| Compound | Symmetry | Method | Threshold energy for direct absorption of 1 per micrometer [eV] | Computed E_onset − E_g [eV] | Threshold energy for direct absorption of 10 per micrometer [eV] | Absorption coefficient at 589 nm from direct transitions [per μm] | Maximum theoretical PV efficiency for a 0.5-micrometer-thick absorber (direct absorption only) [%] |
|---|---|---|---|---|---|---|---|
| GdAt3 | R-3 | r2SCAN+rVV10 shifted to the HSE06 gap | 3.58 | 0.46 | 4.33 | 0.00 | 0.9 |
| C₁₄H₃₂CaN₁₀O₁₆ | No. 2 | r2SCAN+rVV10 shifted to the HSE06 gap | 4.16 | 0.89 | 4.21 | 0.00 | 0.4 |